## amorphous In-Ga-Zn oxide (In:Ga:Zn = 1:3:6), Zn atom (bonded to 5 O; 2.51 Å from the defect) at two interstitial H from a split H2 (charge 0; as one H on metal and a hydroxyl; the metals nearest to either H are Zn at 1.7 Å, Zn at 1.8 Å, Ga at 2.3 Å, Zn at 2.5 Å and In at 2.7 Å)
r2SCAN results
remark: such values missed their lab check; a learned potential made the glass; the sign means little, as η is near 1
⁶⁷Zn quadrupolar coupling constant C_Q: -8.7 MHz
asymmetry parameter η of the electric field gradient tensor: 0.98

## amorphous Ga-Zn oxide (Ga:Zn = 1:5), Zn atom (bonded to 4 O; 3.26 Å from the defect) at an O vacancy holding one H (charge -1; as H on metal; the missing O was bonded to 1 Ga and 3 Zn; nearest metals Ga at 1.7 Å, Zn at 1.8 Å, Zn at 2.3 Å, Zn at 2.6 Å and Zn at 3.1 Å)
HSE06 on r²SCAN geometries results
remark: such values missed their lab check; a learned potential made the glass; it may ionize in a larger cell; metals trap two of the electrons, and in HSE06 such forms are almost never as stable as charge +1
⁶⁷Zn quadrupolar coupling constant C_Q: 20.4 MHz

## amorphous oxide of In and Zn in the atomic ratio 1:2, Zn atom (bonded to 4 O; 2.97 Å from the defect) at interstitial H (charge -1; as H on metal; nearest metals Zn at 1.8 Å, In at 2.0 Å, Zn at 2.8 Å, Zn at 3.0 Å and In at 3.0 Å)
HSE06 on r²SCAN geometries results
remark: such values missed their lab check; a learned potential made the glass; usually not the lowest form at this charge
⁶⁷Zn quadrupolar coupling constant C_Q: 45.6 MHz

## amorphous oxide of In and Zn in the atomic ratio 1:5, Zn atom (bonded to 5 O; 3.67 Å from the defect) at an O vacancy (charge +2; the missing O was bonded to 1 In and 3 Zn; nearest metals Zn at 2.4 Å, Zn at 2.5 Å, Zn at 2.7 Å, Zn at 3.1 Å and In at 3.1 Å)
HSE06 on r²SCAN geometries results
remark: such values missed their lab check; a learned potential made the glass; includes a lasting rearrangement of the glass
⁶⁷Zn quadrupolar coupling constant C_Q: -20.5 MHz